[r2SCAN ΔSCF on r2SCAN+rVV10 geometries] hydroxylated monoclinic ZrO2(-111), with 4.5 bridging OH per nm², surface Zr atom (bonded to 6 O, and to O of the adsorbate; 1.5 Å below the adsorbate-free surface's top heavy atom) beside intact adsorbed acetic acid, coverage 0.75 per nm² (remark: its lab check passed, but had no case like this; at best metastable, as a reacted form is lower; a bond of the surface opens; less sure for a transition metal in a compound): core-level Zr 3d5/2 binding-energy shift (relative to the substrate's own line) = 0.10 eV, initial-state part of the Zr 3d5/2 shift (relative to the substrate's own line) = 0.00 eV, final-state (screening) part of the Zr 3d5/2 shift (relative to the substrate's own line) = 0.10 eV